First-principles data

At the HSE06 hybrid DFT level, Si-site Mg (MgSi) in zinc-blende Ge0.5Si0.5 (F-43m, no. 216) (remark: further charges may be stable) shows a zero phonon line (hole capture at charge -2) of 0.70 eV, a relaxation energy (hole capture at charge -2) of 0.15 eV, a mean phonon energy (hole capture at charge -2) of 35 meV, an emission peak if radiative (hole capture at charge -2) of 0.55 eV and an emission width at 300 K (hole capture at charge -2) of 0.22 eV.
At the r2SCAN meta-GGA level, NiPt6Cu5 (P2/m, no. 10) shows a field gradient Vzz (Ni) of 1.98 ×10²¹ V/m², a field gradient's asymmetry (Ni) of 0.33, a quadrupole coupling size (Ni) of 7.76 MHz and a highest NQR line (Ni) of 3.95 MHz.
At the HSE06 with spin–orbit coupling level, CB electrons in Ge3As2Te6 (R3m, no. 160) shows a highest power factor over relaxation time (300 K) of 13 ×10¹⁰ W/(m K² s), a highest power factor over relaxation time (600 K) of 15 ×10¹⁰ W/(m K² s) and a highest power factor over relaxation time (900 K) of 19 ×10¹⁰ W/(m K² s).
At the r2SCAN meta-GGA level, MgMo2O7 (P21/c) (at 300 K) shows a lattice thermal conductivity within one 100 nm grain (a) of 1.7 W/(m K), a lattice thermal conductivity within one 100 nm grain (b) of 1.6 W/(m K) and a lattice thermal conductivity within one 100 nm grain (c) of 0.94 W/(m K).